First-principles data

When a C atom (in C3H9Si; bonded to 3 H and Si; one of 3 alike) of the adsorbed product of the step O-H* + SiMe3(NMe2) → O-SiMe3* + HNMe2 on α-quartz SiO2(10-10) with 7.6 vicinal silanols per nm² (coverage 0.76 × 10¹⁴ cm⁻²) is calculated with PBEsol ΔSCF on r2SCAN+rVV10 geometries (remark: its lab check passed, but had no case like this; the product may have lower forms), the C 1s binding energy (referenced to the vacuum level of the adsorbate-free surface, calibrated to one measured line) is 289.51 eV.
We ran HSE06 on r2SCAN geometries on an In atom (bonded to 5 O at 2.07 to 2.31 Å) in amorphous oxide with a metal composition of In:Ga:Zn = 10:1:1 (undefected host, quenched structure no. 4) (remark: such values missed their lab check, which had only other elements; a learned potential made the glass) and found that its ¹¹⁵In quadrupolar coupling constant C_Q is -169 MHz.